Calculated properties

At the r2SCAN+DMFT on the frontier bands at 600 K, paramagnetic level, Ba3 Li1 Nb4 O15 Ru1 (Pmc2_1) (bands: r2scan, kelvin: 600) shows a paramagnet's gap by DMFT on the frontier bands of 0.0 eV.